Calculated properties

We ran r²SCAN on Ti₂Co₂Pt (P4/mbm, #127) and found that its magnitude of the Co quadrupole coupling constant is 21.6 MHz and its highest Co NQR frequency is 4.62 MHz.
When Y₁₀RuGa₃ (P6₃/mmc, #194) is calculated with r²SCAN, the magnitude of the Ga quadrupole coupling constant is 16.7 MHz and the highest Ga NQR frequency is 9.20 MHz.
When Cd₅(AsO₄)₃Cl (P6₃/m, #176) is calculated with r²SCAN, the magnitude of the Cl quadrupole coupling constant is 27.7 MHz and the highest Cl NQR frequency is 13.9 MHz.
When Rb2NaTlAs2 (Ibam) is calculated with r²SCAN+rVV10, the magnitude of the Na quadrupole coupling constant is 1.71 MHz, the highest Na NQR frequency is 0.870 MHz, the Vzz at the Tl nucleus is 3.92 ×10²¹ V/m², the thallium electric field gradient (EFG) asymmetry parameter is 0.39, the Vzz at the As nucleus is -19.4 ×10²¹ V/m² and the arsenic electric field gradient (EFG) asymmetry parameter is 0.02.
When NpAsS (P21/m) is calculated with r²SCAN, the magnitude of the S quadrupole coupling constant is 2.94 MHz and the highest S NQR frequency is 1.47 MHz.
We ran r²SCAN on Ba2CaC6O6N6 (R-3) and found that its magnitude of the Ca quadrupole coupling constant is 2.82 MHz, its highest Ca NQR frequency is 0.604 MHz, its Vzz at the C nucleus is 3.10 ×10²¹ V/m², its carbon electric field gradient (EFG) asymmetry parameter is 0.17, its Vzz at the O nucleus is 12.1 ×10²¹ V/m² and its oxygen electric field gradient (EFG) asymmetry parameter is 0.94.
When SrLa(BO3)2 (C2/c) is calculated with r²SCAN, the magnitude of the La quadrupole coupling constant is 49.0 MHz, the highest La NQR frequency is 10.2 MHz, the Vzz at the B nucleus is 2.67 ×10²¹ V/m², the boron electric field gradient (EFG) asymmetry parameter is 0.04, the magnitude of the B quadrupole coupling constant is 2.62 MHz and the highest B NQR frequency is 1.31 MHz.
When BaPdZrS3 (P21/m) is calculated with r²SCAN, the magnitude of the Zr quadrupole coupling constant is 26.7 MHz and the highest Zr NQR frequency is 7.44 MHz.
We ran r²SCAN on ScZr2Ge2 (P4/mbm) and found that its magnitude of the Zr quadrupole coupling constant is 15.0 MHz, its highest Zr NQR frequency is 4.46 MHz, its Vzz at the Ge nucleus is 7.20 ×10²¹ V/m², its germanium electric field gradient (EFG) asymmetry parameter is 0.08, its magnitude of the Ge quadrupole coupling constant is 34.1 MHz and its highest Ge NQR frequency is 5.68 MHz.
We ran r²SCAN+rVV10 on Ca4AuBiO (I4mm) and found that its magnitude of the O quadrupole coupling constant is 1.12 MHz and its highest O NQR frequency is 0.337 MHz.
We ran r²SCAN+rVV10 on C₆H₈ClNO (P2₁/c, #14) and found that its magnitude of the N quadrupole coupling constant is 1.00 MHz, its highest N NQR frequency is 0.875 MHz, its Vzz at the Cl nucleus is -3.82 ×10²¹ V/m², its chlorine electric field gradient (EFG) asymmetry parameter is 0.48, its magnitude of the Cl quadrupole coupling constant is 7.54 MHz and its highest Cl NQR frequency is 3.91 MHz.
We ran r²SCAN+rVV10 on Na3La3SnS8 (R-3m) and found that its magnitude of the La quadrupole coupling constant is 49.4 MHz, its highest La NQR frequency is 10.6 MHz, its Vzz at the Sn nucleus is -1.21 ×10²¹ V/m² and its tin electric field gradient (EFG) asymmetry parameter is 0.00.
When BiCoSe₂ (R-3m, #166) is calculated with r²SCAN, the magnitude of the Co quadrupole coupling constant is 36.9 MHz, the highest Co NQR frequency is 7.91 MHz, the Vzz at the Se nucleus is 8.84 ×10²¹ V/m² and the selenium electric field gradient (EFG) asymmetry parameter is 0.00.
When Ta2NiSe5 (Cmcm) is calculated with r²SCAN+rVV10, the magnitude of the Ta quadrupole coupling constant is 627 MHz and the highest Ta NQR frequency is 131 MHz.
We ran r²SCAN on NaOsO₄ (I4₁/a, #88) and found that its magnitude of the O quadrupole coupling constant is 4.44 MHz and its highest O NQR frequency is 1.22 MHz.
When KTlGeTe₂S (C2/m, #12) is calculated with r²SCAN+rVV10, the magnitude of the S quadrupole coupling constant is 25.0 MHz and the highest S NQR frequency is 12.9 MHz.
When HfTi₂V (P4/mmm, #123) is calculated with r²SCAN, the magnitude of the Ti quadrupole coupling constant is 5.97 MHz, the highest Ti NQR frequency is 1.28 MHz, the Vzz at the V nucleus is 1.57 ×10²¹ V/m², the vanadium electric field gradient (EFG) asymmetry parameter is 0.00, the magnitude of the V quadrupole coupling constant is 1.98 MHz and the highest V NQR frequency is 0.424 MHz.
We ran r²SCAN+rVV10 on CsCu₂Br₂Cl (Cmcm, #63) and found that its magnitude of the Cu quadrupole coupling constant is 10.7 MHz, its highest Cu NQR frequency is 5.53 MHz, its Vzz at the Br nucleus is 15.8 ×10²¹ V/m², its bromine electric field gradient (EFG) asymmetry parameter is 0.82, its magnitude of the Br quadrupole coupling constant is 118 MHz and its highest Br NQR frequency is 65.1 MHz.
We ran r²SCAN+rVV10 on CsNaAl2I8 (P-3) and found that its magnitude of the Na quadrupole coupling constant is 0.178 MHz, its highest Na NQR frequency is 0.089 MHz, its Vzz at the Al nucleus is -0.186 ×10²¹ V/m², its aluminum electric field gradient (EFG) asymmetry parameter is 0.00, its magnitude of the Al quadrupole coupling constant is 0.661 MHz and its highest Al NQR frequency is 0.198 MHz.
We ran r²SCAN on Nb₂Ru₅CuB₂ (P4/mbm, #127) and found that its magnitude of the Cu quadrupole coupling constant is 0.845 MHz, its highest Cu NQR frequency is 0.422 MHz, its Vzz at the B nucleus is 0.28 ×10²¹ V/m², its boron electric field gradient (EFG) asymmetry parameter is 0.39, its magnitude of the B quadrupole coupling constant is 0.279 MHz and its highest B NQR frequency is 0.143 MHz.
We ran r²SCAN on Ta₂CuGa₃ (P6₃/mmc, #194) and found that its magnitude of the Cu quadrupole coupling constant is 14.1 MHz, its highest Cu NQR frequency is 7.06 MHz, its Vzz at the Ga nucleus is -3.66 ×10²¹ V/m², its gallium electric field gradient (EFG) asymmetry parameter is 0.73, its magnitude of the Ga quadrupole coupling constant is 15.1 MHz and its highest Ga NQR frequency is 8.22 MHz.
When C₁₄H₁₈BrNO₃ (P-1, #2) is calculated with r²SCAN+rVV10, the magnitude of the Br quadrupole coupling constant is 541 MHz and the highest Br NQR frequency is 271 MHz.
When KNaFe2Cl6 (C2/c) is calculated with r²SCAN+U+rVV10, the magnitude of the Na quadrupole coupling constant is 0.569 MHz, the highest Na NQR frequency is 0.325 MHz, the Vzz at the Fe nucleus is 16.1 ×10²¹ V/m² and the iron electric field gradient (EFG) asymmetry parameter is 0.23.
We ran r²SCAN on Ca2Cu2ZrS5 (C2/m) and found that its magnitude of the Cu quadrupole coupling constant is 11.0 MHz, its highest Cu NQR frequency is 5.60 MHz, its Vzz at the Zr nucleus is -6.67 ×10²¹ V/m², its zirconium electric field gradient (EFG) asymmetry parameter is 0.28, its magnitude of the Zr quadrupole coupling constant is 28.4 MHz and its highest Zr NQR frequency is 8.39 MHz.
We ran r²SCAN on SmTiGe (I4/mmm, #139) and found that its magnitude of the Ge quadrupole coupling constant is 1.69 MHz and its highest Ge NQR frequency is 0.282 MHz.
We ran r²SCAN on ScPd2Zn2 (C2/m) and found that its magnitude of the Pd quadrupole coupling constant is 87.9 MHz, its highest Pd NQR frequency is 26.2 MHz, its Vzz at the Zn nucleus is 4.29 ×10²¹ V/m², its zinc electric field gradient (EFG) asymmetry parameter is 0.89, its magnitude of the Zn quadrupole coupling constant is 12.7 MHz and its highest Zn NQR frequency is 3.41 MHz.
We ran r²SCAN on VNiAl (Cmcm, #63) and found that its magnitude of the Ni quadrupole coupling constant is 8.13 MHz, its highest Ni NQR frequency is 4.25 MHz, its Vzz at the Al nucleus is 0.82 ×10²¹ V/m², its aluminum electric field gradient (EFG) asymmetry parameter is 0.99, its magnitude of the Al quadrupole coupling constant is 2.90 MHz and its highest Al NQR frequency is 0.768 MHz.
We ran r²SCAN on SrPd₂In₂ (C2/m, #12) and found that its magnitude of the Pd quadrupole coupling constant is 139 MHz, its highest Pd NQR frequency is 39.8 MHz, its Vzz at the In nucleus is 5.63 ×10²¹ V/m², its indium electric field gradient (EFG) asymmetry parameter is 0.06, its magnitude of the In quadrupole coupling constant is 105 MHz and its highest In NQR frequency is 17.5 MHz.
When Sr₂Pd₃Sb (R-3m, #166) is calculated with r²SCAN, the magnitude of the Pd quadrupole coupling constant is 109 MHz, the highest Pd NQR frequency is 32.0 MHz, the Vzz at the Sb nucleus is 16.0 ×10²¹ V/m², the antimony electric field gradient (EFG) asymmetry parameter is 0.00, the magnitude of the Sb quadrupole coupling constant is 210 MHz and the highest Sb NQR frequency is 63.0 MHz.
When Mn₂NbSe₆ (C2/m, #12) is calculated with r²SCAN+rVV10, the magnitude of the Nb quadrupole coupling constant is 47.2 MHz and the highest Nb NQR frequency is 7.47 MHz.
When ScNi₂Zn₃ (P6/mmm, #191) is calculated with r²SCAN, the magnitude of the Ni quadrupole coupling constant is 8.96 MHz, the highest Ni NQR frequency is 4.48 MHz, the Vzz at the Zn nucleus is 6.69 ×10²¹ V/m², the zinc electric field gradient (EFG) asymmetry parameter is 0.53, the magnitude of the Zn quadrupole coupling constant is 19.7 MHz and the highest Zn NQR frequency is 5.64 MHz.
When RaSrCaSeO₆ (F-43m, #216) is calculated with r²SCAN, the magnitude of the O quadrupole coupling constant is 8.85 MHz and the highest O NQR frequency is 2.64 MHz.